U2PdC2 (I4/mmm) by PBEsol+SOC (remark: doubtful) → net magnetic moment 0.4 μB per atom
PuIn3 (Pm-3m) by HSEsol → net magnetic moment 0.1 μB per atom
TiV2NbO8 (P2/m), at 5 GPa by MS-B86bl → net magnetic moment 0.2 μB per atom
LaCuTa2O7Cl (P4/mmm) by PBEsol → net magnetic moment 0.0 μB per atom
Ba3MnSb2O6 (P-3m1), pressure: 3 GPa by HLE17 → net magnetic moment 0.4 μB per atom
RhCo7 (Fm-3m), ε_biax = +1.5% in the (001) plane by PBEsol → net magnetic moment 1.6 μB per atom
L10 MnGa (P4/mmm), under uniaxial strain of +2% in the [110] direction by LDA (remark: not the ground state) → net magnetic moment 0.0 μB per atom
MnOs6Al5 (Cmmm), keeping the MnFe6Al5 lattice by r2SCAN-L → net magnetic moment 0.2 μB per atom